First-principles data

α-cristobalite SiO2(101) with 4.9 single silanols per nm², band of the bend of CH bonded to two C and Hf (the 2nd highest in wavenumber of 5 such; 2 modes per cell) at the reacting site after the step O-Hf(C5H5)2Cl* + H2O → O-Hf(C5H5)2(OH)* + HCl (earlier: HfCp2Cl2 binds at O-H and loses Cl as HCl), 1.6 nm² cell / DFT (PBEsol) (remark: such values missed their lab check in r2SCAN+rVV10; another conformer than in r2SCAN+rVV10; the product may have lower forms) / intensity-weighted average harmonic wavenumber: 1236 1/cm